{"formula": "Ga_As near the Al₂O₃/cation-terminated In₀.₅Ga₀.₅As(001) interface", "case": "8.0 Å into the In₀.₅Ga₀.₅As from interface 1, the upper cation-terminated (001) face of In₀.₅Ga₀.₅As against Al₂O₃, site bonded to 2 Ga + 2 In", "xc": "DFT-HSE06", "remark": "one site in one model; one charge is only metastable; this method missed its lab check", "transition level above valence band of amorphous Al2O3 (+1/0) [eV]": 2.32, "transition level below conduction band of amorphous Al2O3 (+1/0) [eV]": 3.11, "transition level above valence band of In0.5Ga0.5As (-1/-2) [eV]": 0.78, "transition level below conduction band of In0.5Ga0.5As (-1/-2) [eV]": -0.27, "transition level above valence band of amorphous Al2O3 (-1/-2) [eV]": 3.19, "transition level below conduction band of amorphous Al2O3 (-1/-2) [eV]": 2.24}
{"formula": "V_O + F near the interface of a-Al₂O₃ on a-SiO₂", "case": "depth in a-SiO₂ = 1.7 Å, relative to interface 1", "xc": "HISS", "remark": "one site in one model; one charge is only metastable; the same calculation in HSE06 missed its lab check", "transition level above valence band of amorphous Al2O3 (+1/0) [eV]": 6.89}
{"formula": "oxygen interstitial close to the amorphous ZrO₂/amorphous Al₂O₃ interface", "case": "site 2.7 Å deep on the a-Al₂O₃ side of interface 1, coordination 1 Al + 1 O for q = +2, 2 Al + 1 Zr for q = -2", "xc": "DFT-HSE06", "remark": "one site in one model; not converged with the cell's size; its depth differs with its charge; this method missed its lab check", "transition level above valence band of amorphous Al2O3 (-1/-2) [eV]": 1.63, "transition level below conduction band of amorphous Al2O3 (-1/-2) [eV]": 3.80}